{"formula": "Y2Ru2Ir3B4", "sg": "Fmmm", "xc": "r2SCAN meta-GGA", "reflectance at a wavelength of 450 nm [%]": 48, "reflectance at a wavelength of 550 nm [%]": 47, "reflectance at a wavelength of 633 nm [%]": 47, "reflectance at a wavelength of 650 nm [%]": 47}
{"formula": "Ba2BiPtO6", "sg": "Fm-3m", "xc": "r2SCAN meta-GGA", "reflectance at a wavelength of 450 nm [%]": 31, "reflectance at a wavelength of 550 nm [%]": 25, "reflectance at a wavelength of 633 nm [%]": 19, "reflectance at a wavelength of 650 nm [%]": 18}